{"compound": "CaO2", "space_group": "Pnma, #62", "method": "HSE06", "theoretical least direct gap [eV]": 4.81, "density [g/cm³]": 3.13, "energy above competing phases [meV/atom]": 139, "measured": "CaO2 (I4/mmm): density 3.23 g/cm³"}
{"compound": "TaO2(ClO2)", "space_group": "P2_1, #4", "method": "r2SCAN", "theoretical least direct gap [eV]": 3.15}
{"compound": "La2GeI2", "space_group": "R-3m, #166", "method": "HSE06", "theoretical least direct gap [eV]": 0.79}
{"compound": "TlLaSe2", "space_group": "P63/mmc", "method": "HSE06", "theoretical least direct gap [eV]": 2.75, "theoretical band gap with spin-orbit coupling [eV]": 2.10}
{"compound": "Pb2BiO2", "space_group": "P2_1/c, #14", "method": "HSE06", "theoretical least direct gap [eV]": 1.06}
{"compound": "LiCdInO3", "space_group": "C2/c, #15", "method": "HSE06", "theoretical least direct gap [eV]": 2.38}
{"compound": "KN3", "space_group": "R-3m", "method": "HSE06", "theoretical least direct gap [eV]": 5.79}
{"compound": "Na2ZrCl6", "space_group": "P2_12_12_1, #19", "method": "HSE06", "theoretical least direct gap [eV]": 4.99}